KTaO3 (Pm-3m), cubic perovskite structure, in tension along [111], other stresses relaxed by RPBE (remark: not checked against measurements; in r2SCAN an instability sets in before the peak) -> engineering strain at the peak of the tensile stress–strain curve 47.5 %
SiO2 (P41212), α-cristobalite structure, in tension along [110], other stresses relaxed by RPBE (remark: not checked against measurements; in r2SCAN an instability sets in before the peak; the crystal gives way abruptly) -> engineering strain at the peak of the tensile stress–strain curve 48.8 %
cuprous iodide (CuI) (F-43m), under uniaxial tension along [110], all other stress components relaxed by PBEsol (remark: not checked against measurements; in r2SCAN an instability sets in before the peak) -> engineering strain at the peak of the tensile stress–strain curve 20 %
ZnS (P63mc), wurtzite structure, in tension along [10-10], other stresses relaxed by PBEsol (remark: not checked against measurements) -> engineering strain at the peak of the tensile stress–strain curve 16.9 %
HfS2 (P-3m1), 1T polytype, in tension along [0001], other stresses relaxed by r²SCAN+rVV10 (remark: not checked against measurements) -> engineering strain at the peak of the tensile stress–strain curve 10 %